r2SCAN meta-GGA gives P substituting for S in MgZn3STe3 in Amm2 (1 in 4) a lattice constant a of 4.214 Å, a lattice constant b of 8.540 Å, a lattice constant c of 12.14 Å, a mean distance from the doped site to its 4 nearest neighbours of 2.358 Å and a change in volume per atom of -0.338 %.
BEEF-vdW gives the (0001) surface of Ta5W2 in R-3m (6.5 Å film) a density of states within about 0.2 eV of the Fermi level of 1.429 states/eV per atom.
HSE06 hybrid DFT predicts that a Mo-on-Ru substitution in tetragonal Ta2RuPt in I4/mmm (1/8 substitution) has a density of states within about 0.4 eV of the Fermi level of 0.563 states/eV per atom.
r2SCAN meta-GGA predicts that the (010) face of monoclinic ordered Sn0.5Ge0.25Si0.25 in Pm (H-terminated 6.4 Å slab) has a surface energy relative to the bulk and H2 molecules of 0.298 J/m².